First-principles data

amorphous In-Ga-Zn oxide (In:Ga:Zn = 1:3:6), O atom (bonded to 1 In and 3 Zn; 3.54 Å from the defect) at an O vacancy (charge +2; the missing O was bonded to 1 Ga and 3 Zn; nearest metals Zn at 2.1 Å, Ga at 2.3 Å, Zn at 2.5 Å, Zn at 2.6 Å and Zn at 3.1 Å)
functional: r²SCAN
remark: not checked against measurements; a learned potential made the glass; includes a lasting rearrangement of the glass; without the cell's charged background, about 0.2 eV higher per unit of positive charge; with the core hole its sign may differ
initial-state O 1s binding-energy shift (relative to its element's mean in the defect-free film): 0.00 eV
initial-state O 1s binding-energy shift (relative to the same atom without the defect): -0.34 eV

LaAu2Si2 (I4/mmm), r2SCAN structure
functional: r2SCAN + Boltzmann transport with a constant mean free path
remark: not checked against measurements
transverse orbital magnetoresistance Δρ/ρ (averaged over three axes, with field times mean free path at 100 T nm): 0.55 %
transverse orbital magnetoresistance Δρ/ρ (averaged over three axes, with field times mean free path at 1000 T nm): 23 %
longitudinal orbital magnetoresistance Δρ/ρ (averaged over three axes, with field times mean free path at 100 T nm): 0.46 %
longitudinal orbital magnetoresistance Δρ/ρ (averaged over three axes, with field times mean free path at 1000 T nm): 21 %